Simulation summary

When monoclinic Ga6As3P2Sb [Cm] is calculated with SOGGA (remark: doubtful: it includes the strain energy of another functional's geometry), the mixing enthalpy with respect to Cm Ga6P5Sb and Cm Ga6As5Sb is 16.42 meV atom⁻¹.